Computed values

Formula, Case, Functional, Remark, Shortest N–C bond length [angstrom], Longest N–C bond length [angstrom], Bond length d(N-Si) [angstrom], "H-bond distance as acceptor, measured to the H on the donor O [angstrom]", "Height along the surface normal, measured from the adsorbate-free slab's topmost heavy atom [angstrom]"
hydroxylated α-Al2O3(0001) slab carrying 15.3 bridging OH groups per square nanometer of surface, "N atom (in C2H7NSi; bonded to 2 C and Si; accepting an H bond from O) of the adsorbed product of the step O-H* + O-SiH(NMe2)2* → (O)2SiH(NMe2)* + HNMe2 (earlier: SiH(NMe2)3 binds at O-H and loses NMe2 as HNMe2), adsorbed at a surface density of 0.73 × 10¹⁴ per cm²", r2SCAN+rVV10, the product may have lower forms, 1.45, 1.46, 1.79, 1.71, 2.1